| compound | symmetry | case | theory | remark | result |
|---|---|---|---|---|---|
| tantalum molybdenum vanadium carbide Ta₂MoVC₄ | C2/m, #12 | biaxially strained by +2% in the (001) plane, cell otherwise fixed | MACE-MPA-0 (machine-learned potential) | - | energy relative to the unstrained cell 20.38 meV/atom; mean in-plane stress, positive in tension 14.71 GPa |
| chromium platinum sulfide CrPtS₄ | P2/m, #10 | - | RPBE | - | net moment 0.40 μB per atom |
| indium iron chromium oxide InFeCrO₄ | R3m, #160 | - | MS2 | - | calculated band gap 0.00 eV |
| intermetallic HfPdAl | F4̄3m, #216 | - | optB88-vdW | without LO-TO splitting | top optical phonon 234 cm⁻¹ |
| AlB₅N₃As₃ | Cm, #8 | - | vdW-DF-cx | doubtful: it includes the strain energy of another functional's geometry | energy of formation -0.29 eV per atom |
| YCr₂SbO₆ | C2/c, #15 | - | r2SCAN meta-GGA | - | largest spin moment on one atom 3.690 μB |
| lithium tantalum niobium oxide Li₂TaNbO₆ | R3̄, #148 | biaxially strained by +1.6% in the (0001) plane, cell otherwise fixed | HSE06@PBE | - | calculated band gap 4.72 eV |
| lead scandium tantalum oxide Pb₂ScTaO₆ | P4/mmm, #123 | - | r2SCAN meta-GGA | - | lowest optical phonon at the zone centre (negative if imaginary) -145.2 cm⁻¹ |